Computed values

Calculations on NaIn₂I₃ (space group Immm) with r2SCAN (remark: without LO-TO splitting) yield a highest zone-center phonon of 129 cm⁻¹.
Calculations on CaZn₃SeTe₃ (space group R3m) (under biaxial strain of -1.6% in the (0001) plane) with PBEsol (remark: without LO-TO splitting) yield a highest zone-center phonon of 239 cm⁻¹.
Calculations on LuTaP₂ (space group P6₃/mmc) with HSE06 (remark: without LO-TO splitting) yield a highest zone-center phonon of 393 cm⁻¹.
With r2SCAN, we obtain for ZrV₂CuN (space group P4/mmm) (same cell size and shape as ZrTi₂CuN) (remark: without LO-TO splitting) a highest zone-center phonon of 617 cm⁻¹.
With PBEsol, we obtain for CaZnSe₂ (space group R3̄m) (remark: without LO-TO splitting) a highest zone-center phonon of 219 cm⁻¹.
With PBEsol, we obtain for NaHTe (space group P2₁/m) (remark: without LO-TO splitting) a highest zone-center phonon of 1947 cm⁻¹.
With PBEsol, we obtain for RbNaNb₂O₆ (space group Pm) (same cell size and shape as KNaNb₂O₆) (remark: without LO-TO splitting) a highest zone-center phonon of 852 cm⁻¹.
Calculations on CaPd₂AgZn₂ (space group P3̄m1) with HSE03 (remark: without LO-TO splitting) yield a highest zone-center phonon of 190 cm⁻¹.